Calculated properties

V_O with added H near the a-La2O3/a-SiO2 interface, a-La2O3 side of interface 1, d = 1.8 Å by HISS (remark: one site in one model; the glass itself may hold the carrier; the same calculation in HSE06 missed its lab check) → ε(+1/0) − E_VBM, a-La2O3 4.70 eV, ε(0/-1) − E_VBM, a-La2O3 4.91 eV
near-interfacial V_O in an amorphous La2O3/HfO2 bilayer, both layers amorphous, 4-coordinated site (all Hf) in amorphous HfO2, 2.2 Å away from interface 2 by r²SCAN (remark: one site in one model; the glass itself may hold the carrier; the defect moves or rebonds away from this site; not converged with the cell's size; a lower structure may be missing; the same calculation in HSE06 missed its lab check) → ε(+2/0) − E_VBM, a-La2O3 2.88 eV